Q: What does HSE06 with r²SCAN's spin-orbit shift give for the 2D heterostructure MgCl2/WSi2N4?
A: The calculated E_g(bottom layer) is 2.73 eV and the calculated E_g(top layer) is 7.44 eV.

Q: What does HSE06 with r²SCAN's spin-orbit shift give for the 2D heterostructure BiTeBr/MgAl2S4?
A: The calculated E_g(bottom layer) is 3.02 eV and the calculated E_g(top layer) is 1.41 eV.

Q: What does HSE06 with r²SCAN's spin-orbit shift give for the 2D heterostructure MgPSe3/BiOBr?
A: The calculated E_g(bottom layer) is 3.08 eV and the calculated E_g(top layer) is 3.04 eV.

Task: estimate the HSE06 with r²SCAN's spin-orbit shift result for the 2D heterostructure HfNI/W0.25Mo0.75S2.
Answer: calculated E_g(bottom layer) 2.06 eV and calculated E_g(top layer) 1.37 eV